{"compound": "GaAl₇N₈", "space_group": "Cm, #8", "method": "a fit to the RPA's screening (on r2SCAN's bands)", "inverse screening length [Å⁻¹]": 1.39}